Simulation summary

At the PET-OMat-S (machine-learned potential) level, CoZnO2 (P3m1) (+1.5% biaxial strain in the (0001) plane, other dimensions held) (remark: not the ground state) shows an energy relative to the unstrained structure of 5.089 meV atom⁻¹ and a mean in-plane stress σ∥ (positive = tensile) of 4.152 GPa. According to HSEsol, a sheet of PbSe (-1.2% biaxial strain in its plane) has a calculated band gap Eg of 1.69 eV.